{"formula": "antifluorite dimagnesium silicide", "xc": "GGA-PBE", "K_0 [GPa]": 55, "measured": "bulk modulus = 57 GPa"}